Simulation summary

Crystal	System	Method	Remark	Result
hydroxylated α-cristobalite SiO2(101) (single silanols, 4.9 OH/nm²)	band of the bend of OH bonded to Hf and Si (mixed with the bend of OH bonded to Si; motion of the slab's own bonds; the higher in wavenumber of 2 such; 2 modes per cell) at the reacting site before the step Hf-O-H* + SiCl4 → Hf-O-SiCl3* + HCl (earlier: HfCl4 binds at O-H and loses Cl as HCl, then H2O replaces the grafted group's Cl with OH, releasing HCl (three times)), computational cell 1.6 nm² in area	rev-vdW-DF2	such values missed their lab check in r2SCAN+rVV10	harmonic freq. (intensity-weighted avg.) 980 cm^-1
underdense amorphous InGaZnO4 of density 5.24 g/cm³	O atom (bonded to 2 Ga and 1 Zn at 1.82 to 1.94 Å), pristine, quenched model 7	LAK on r2SCAN geometries	such values missed their lab check; a learned potential made the glass	nuclear quadrupole coupling constant C_Q of ¹⁷O 4.82 MHz
a single Cu adatom on Mo(110) with Cu in a quarter of its top layer	-	RPBE	not checked against measurements; the added element's arrangement is assumed	ΔE_hop, easy direction 0.354 eV; exchange diffusion barrier with a surface atom 0.828 eV
single rhodium adatom at an A-type step, with its square microfacet, on Ru(0001)	-	transition-state theory on PBEsol	the same calculation in r2SCAN+rVV10 missed its lab check on barriers; the prefactor is assumed, and may be tenfold off	single-path rate of adatom descent at the step via atomic exchange at 25 °C 2.1 s⁻¹; single-path rate of adatom descent at the step via atomic exchange at 100 °C 590 s⁻¹; single-path rate of adatom descent at the step via atomic exchange at 250 °C 370000 s⁻¹; single-path rate of adatom descent at the step via atomic exchange at 400 °C 1.3e+07 s⁻¹
amorphous HfO2 with 6.7 OH per nm²	reaction imidazole → N2C3H3* + H* (by N-H scission), 1.19 nm² cell	r2SCAN+rVV10	one patch of a glass that a learned potential made	interatomic distance across the newly formed H–O bond in the relaxed product 1.02 Å; interatomic distance across the newly formed N–Hf bond in the relaxed product 2.35 Å
bare Si(100), with buckled dimers (p(2×2))	band of the antisymmetric deformation of CH3 bonded to N (mixed with the antisymmetric deformation of CH3 bonded to C; scissor of CH2 bonded to C and N; 10 modes per cell) at the reacting site after the step Hf(NEtMe)4 → Hf(NEtMe)3* + NEtMe*, 1.2 nm² cell	rev-vdW-DF2	not checked against measurements; the product may have lower forms	surface-normal component of the infrared intensity per cell 11 km/mol
alpha-alumina	H_i-Mg_Al associate, charge -1, spin 1/2, about C3 symmetry, nucleus: Al with 6 O at 1.86 to 1.98 Å, 3.66 Å from the atom with the most spin, mean of 3 alike	r2SCAN on HSE06 geometries	this charge is never the stable one	quadrupole coupling constant CQ(²⁷Al) 1.96 MHz; spin density integrated over the atom's Voronoi cell 0.002 electrons
gaseous SnMe2(NH2)	name: amidodimethyltin	ωB97X-D3(BJ)	-	zero-point energy 2.639 eV